Calculated properties

Formula; Case; Theory; Remark; EA [eV]
SnGeSb4Te8; sheet, +1% biaxial strain in its plane; SCAN; -; 4.34
lead sulphide (PbS); sheet; HSE06@PBE; -; 2.70
WMoO6; sheet; HSEsol; doubtful; 8.74
PbO; sheet, +3% biaxial strain in its plane; PBE0; -; 1.52
W2MoO6; sheet; SCAN; -; 5.45
Bi2Te2Se; sheet, -0.75% biaxial strain in its plane; PBE+rVV10L; -; 4.47
vanadium(IV) selenide (VSe2); sheet, -1% biaxial strain in its plane; HSE; -; 5.06
tin(II) oxide (SnO); sheet; WC; -; 2.30